Simulation summary

## trigonal NaBa3Nb2O9 (P-3m1)
DFT (PBEsol) results
lattice parameter a: 5.851 Å
c-axis lattice parameter: 7.261 Å

## tetragonal AgCu2Al4 (I4mm)
EAM (force field) results
K_0: 107 GPa

## (110)-oriented tetragonal Sc4PdAg3 surface (P4/mmm), 4.7 Å thick
HSE03 results
calculated bandgap: 0.00 eV

## (110)-oriented tetragonal MoMn2Al surface (P4/mmm), 6.2 Å thick
r2SCAN meta-GGA results
remark: doubtful
surface energy per unit area: 1.90 J/m^2

## (11-20)-oriented rhombohedral Cd3ZnSTe3 surface (R3m), 8.8 Å thick
optPBE-vdW results
remark: doubtful: it includes the strain energy of another functional's geometry
surface energy per unit area: 0.30 J/m^2

## TaCu5, film, in (101) orientation,, thickness ≈ 10 Å, indexed as {301} in the underlying tetragonal cell, Rh substituted for the outermost Cu
r2SCAN meta-GGA results
electronic density of states near the Fermi level (within about 0.2 eV): 0.677 states/eV per atom

## Ru5Rh7 (P2/m), neutral Rh vacancy (next to 10 Rh and 2 Ru), 24-atom cell
DFT (PBEsol) results
electronic density of states near the Fermi level (within about 0.4 eV): 1.118 states/eV per atom

## monoclinic CdHgZnS3 (C2)
GLLB-SC results
harmonic average of the effective mass of holes over crystal directions: 0.751 m_e

## tetragonal Pt2AuCu9 (P4/mmm), neutral vacant Pt site (Va_Pt), simulation box of 48 atoms
r2SCAN meta-GGA results
electronic density of states near the Fermi level (within about 0.4 eV): 0.310 states/eV per atom

## (110)-oriented tetragonal Ba4MgIn surface (P4/mmm), 9.0 Å thick
HSE06 hybrid DFT results
remark: doubtful
electronic density of states near the Fermi level (within about 0.2 eV): 0.959 states/eV per atom

## HfTi7N8 (Cmmm), neutral Ti vacancy (site 3 of 4), 32-atom cell
HSE06 hybrid DFT results
electronic density of states near the Fermi level (within about 0.4 eV): 0.277 states/eV per atom

## (110)-oriented cubic LaYAg2 surface (Fm-3m), 10.4 Å thick
SOGGA results
workfunction: 2.98 eV